Computed values

Within TM, LaZr7Si8 (Cm) (remark: doubtful: it includes the strain energy of another functional's geometry) is found to have an E_form of -0.98 eV per atom. Within LDA, IrAl2 (Fm-3m, cubic) (uniaxial [111] strain of +1%) is found to have an electronic density of states near the Fermi level (within about 0.2 eV) of 0.408 states/eV per atom, an average Fermi velocity of 8.610 10⁵ m/s, a strain energy of 0.680 meV per atom and a uniaxial normal stress (compression negative) of 1.349 GPa. BaCaTi2O6 (Amm2, orthorhombic) (under biaxial strain of +3% in the (010) plane, other dimensions fixed) was studied in PBEsol, where its electron effective mass equals 0.88 m_0. Sc4PbAsTe2 (P2/m) was studied in HSE06, where its average volume per atom equals 24.3 Å^3/atom. Within PET-OMat-S (machine-learned potential), InAl4P4As (R3m, rhombohedral) is found to have a bulk elastic modulus of 74 GPa. Co4LiGaGe2 (P4/mmm) was studied in LDA (remark: doubtful: it includes the strain energy of another functional's geometry), where its E_form equals -0.30 eV per atom. TaWMo2Co12 (P-6m2, hexagonal) was studied in SCAN+rVV10, where its net magnetization equals 0.35 μB per atom. In4NSb3 (R3m, rhombohedral) (under 6 GPa pressure) was studied in r2SCAN, where its average volume per atom equals 27.2 Å^3/atom. Ti2NbCo6Ni3 (R3m) (+0.5% biaxial strain in the (11-20) plane) was studied in HSE06, where its average volume per atom equals 11.4 Å^3/atom. LaAlSe2 (Cm, monoclinic) (under 6 GPa pressure) was studied in MACE-MPA-0 (machine-learned potential), where its average volume per atom equals 23.2 Å^3/atom. SrIrPdO6 (P312, trigonal) was studied in r2SCAN, where its average volume per atom equals 14.1 Å^3/atom. B7N3P3As (Imm2, orthorhombic) (under 4 GPa pressure) was studied in PBEsol (remark: doubtful: the gap is so narrow that the bands may be crossed or inverted), where its calculated band-gap energy equals 0.11 eV. AgCdHgBSe4 (I-4, tetragonal) (uniaxial [100] strain of +1%) was studied in PET-OMAD-S (machine-learned potential), where its strain energy equals 0.276 meV per atom and its uniaxial normal stress (compression negative) equals 0.385 GPa. Within optB88-vdW, PtFePdNi (P2/m) is found to have a net magnetization of 1.07 μB per atom. Within r2SCAN+SOC, Lu8AsP3Sb4 (I4/mmm, tetragonal) is found to have an E_form of -1.39 eV per atom. PbIn2SnO6 (R-3, rhombohedral) was studied in SevenNet-0 (machine-learned potential), where its average volume per atom equals 16.4 Å^3/atom. As2O3 (P21/m) was studied in HSE06+D3(BJ), where its calculated band-gap energy equals 4.86 eV. In the lab, As2O3 (monoclinic, P21/c) shows a band gap of 4.0 eV. Sc3NbCo4 (P4/mmm, tetragonal) was studied in BEEF-vdW, where its electronic density of states near the Fermi level (within about 0.2 eV) equals 0.625 states/eV per atom, its spin polarization near the Fermi level equals 55.65 % and its largest single-site spin moment (m_max) equals 0.975 μB. Within HSE06, fluorite-type PtAl2 (Fm-3m) (+2% uniaxial strain along [111], other dimensions held) is found to have a calculated band-gap energy of 0.00 eV. In the lab, unstrained PtAl2 (Fm-3m) shows a band gap of 0 eV (a metal, no gap). Ta5Sb (P-62m, hexagonal) was studied in SevenNet-l3i5 (machine-learned potential), where its average volume per atom equals 18.9 Å^3/atom. monoclinic BaBiO3 (C2/m) (+3% biaxial strain in the (001) plane) was studied in r2SCAN, where its calculated direct band gap equals 1.166 eV. In5GaAlN7 (R3m) (-0.5% uniaxial strain along [0001]) was studied in HSE06, where its calculated direct band gap equals 1.710 eV. Within PET-OMat-S (machine-learned potential), Ru2Ni2Cu2AlGa (P4mm) is found to have a bulk elastic modulus of 179 GPa. B3AlNAs3 (P3m1, trigonal) was studied in v2-sregTM, where its electronic density of states near the Fermi level (within about 0.2 eV) equals 0.135 states/eV per atom.